First-principles data

When As at the N position (AsN) (next to 1 Al and 3 In) in InAlN₂ (R3m) (1 in 16) is calculated with HSE03, the theoretical gap between filled and empty levels is 0.178 eV.
We ran PBEsol on YBi₂Cu₃O₆ (C2/m) and found that its formation energy is -1.36 eV/atom.
We ran PBEsol on a (001) slab of BaSn₂Te₃ (C2/c) (8.7 Å film) and found that its electron affinity is 3.39 eV.
We ran HSE06 on a (001) slab of SrRu₂Ge₂ (Fddd) (9.7 Å film) (remark: doubtful: it includes the strain energy of another functional's geometry) and found that its surface energy is 2.17 J/m2.
When a (110) slab of HfNb₂Mo (P4/mmm) (6.8 Å film) is calculated with LDA, the work function is 4.71 eV.
When Y₃CuGa₂Al₃ (P-62m) is calculated with MACE-MPA-0 (machine-learned potential), the shear modulus (Hill average) is 48.16 GPa, the Young's modulus (Hill average) is 119.5 GPa, the elastic constant C11 is 128.1 GPa, the elastic constant C12 is 52.30 GPa, the elastic constant C13 is 50.39 GPa and the elastic constant C33 is 127.9 GPa.
When Ge at the Si position (GeSi) (site 3 of 3) in La₂MnIr₃Si₄ (C222) (1 in 12) is calculated with MACE-MPA-0 (machine-learned potential), the substitution energy is 0.39 eV.
We ran r2SCAN+D3(BJ) on a (110) slab of K₂YO₆I (Fm-3m) (5.8 Å film) and found that its electron affinity is 3.12 eV.
When Pb at the Ga position (PbGa) in BaGaTaO₅ (C2/c) (1 in 4) is calculated with r2SCAN, the net spin moment of the cell is 1 μB and the largest spin moment on one atom is 0.174 μB.
We ran MACE-MPA-0 (machine-learned potential) on TiCo₂Al₃ (P4/mmm) and found that its shear modulus (Hill average) is 93.13 GPa, its Young's modulus (Hill average) is 236.2 GPa, its elastic constant C11 is 257.0 GPa, its elastic constant C12 is 116.0 GPa, its elastic constant C13 is 135.9 GPa and its elastic constant C33 is 237.5 GPa.
We ran PBEsol on the (110) surface of B-Ta2O5 (C2/c) (9.1 Å film) and found that its theoretical band gap is 3.05 eV. As measured, Ta2O5 (phase not stated) has a band gap of 4.0 eV (n-type).
We ran r2SCAN on Mg2CdZnO4 (I-42m) and found that its lattice constant a is 4.708 Å, its lattice constant c is 9.239 Å, its density is 4.709 g/cm³, its mean distance to the nearest neighbour is 2.004 Å and its shortest distance between two atoms is 1.978 Å.
We ran HISS on a (100) slab of Pt₂Ni₂Cu₅Al (C2) (6.3 Å film) and found that its work function is 4.93 eV.
We ran HSE06 on a (100) slab of YCo₂Si₂ (I4/mmm) (5.7 Å film) (remark: doubtful) and found that its density of states within about 0.2 eV of the Fermi level is 0.434 states/eV per atom.
When a (010) slab of TiNi₅ (Cmmm) (15.8 Å film) is calculated with LDA, the density of states within about 0.2 eV of the Fermi level is 1.119 states/eV per atom.
When a (010) slab of Cu₂HgGeS₃Se (Cm) (7.8 Å film) is calculated with MACE-MPA-0 (machine-learned potential), the surface energy is 0.39 J/m2.
We ran PBEsol on a (001) slab of Sc₃Zr₂Co₂ (C2/m) (7.4 Å film) and found that its surface energy is 1.55 J/m2.
We ran r2SCAN+D3(BJ) on Hf at the Sn position (Hf_Sn) in NbV₂Sn₂S₁₀ (P-3m1) (1 in 6) and found that its density of states within about 0.4 eV of the Fermi level is 0.395 states/eV per atom, its spin polarisation near the Fermi level is 67.87 %, its net spin moment of the cell is 7.283 μB and its largest spin moment on one atom is 1.267 μB.
We ran PET-MAD-S 1.6 (machine-learned potential) on TaNb₂Mo₅ (I4/mmm) and found that its formation energy is -0.11 eV/atom.
When a neutral vacant Sb site (VSb) (3-fold site) in BiSbSTe₂ (P1) (30-atom cell, from the pure elements) is calculated with MACE-MPA-0+D3(BJ) (machine-learned potential), the formation energy is 1.28 eV.
When a (110) slab of Y₅CuTe₄ (I4/m) (6.7 Å film) is calculated with PBEsol, the theoretical band gap is 0.00 eV.
We ran HSE06 on the (101) surface of HfTa5Mo4 (P4/mmm) (12.6 Å film) and found that its work function is 3.68 eV.
When Mo substituting for Ta in LiTaCoGa (F-43m) (1 in 8) is calculated with PBEsol (remark: doubtful: the moment doesn't fit the electron count, so bands are partly filled on this k-mesh), the net spin moment of the cell is 0.714 μB and the largest spin moment on one atom is 0.202 μB.
When P at the Se position (PSe) (site 3 of 5) in Cd₆Se₅Te (Pm) (1 in 10) is calculated with r2SCAN (remark: doubtful: the cells may be in different spin or electronic states, so their differences needn't come from the stated change), the theoretical widest gap near the Fermi level is 0.582 eV.
We ran r2SCAN+SOC on the (010) surface of Ca3Pt4Si2 (C2/m) (8.5 Å film) and found that its work function is 3.63 eV.
When Hf₃Ga₃AlTl₅ (F222) is calculated with BEEF-vdW, the formation energy is 0.14 eV/atom.
We ran r2SCAN+rVV10 on chalcopyrite CuGaS2 (I-42d) and found that its theoretical widest gap near the Fermi level is 1.225 eV and its theoretical gap between filled and empty levels is 1.225 eV. In experiments on it, the band gap is 2.38 eV (chalcopyrite, 298 K).
When ZrTiTe₂Se₂ (P2/m) is calculated with r2SCAN+rVV10 (remark: doubtful: it includes the strain energy of another functional's geometry), the formation energy is -1.18 eV/atom.
When VRu₂Si (P4₂/mmc) is calculated with optB88-vdW, the theoretical band gap is 0.00 eV.
When a (010) slab of BaCuBiSe₃ (P2₁/m) (8.3 Å film) is calculated with AM05, the ionization potential is 4.10 eV.
When S substituting for O in SrIn2O4 (Fd-3m) (1 in 16) is calculated with HSE06, the theoretical widest gap near the Fermi level is 2.766 eV and the theoretical gap between filled and empty levels is 2.766 eV. Experimentally, undoped SrIn2O4 (tunnel structure, Pnma) has a band gap of 3.6 eV.
We ran PBEsol on P at the N position (PN) in TiMoN₂ (P-3m1) (1 in 18) and found that its substitution energy is 3.14 eV.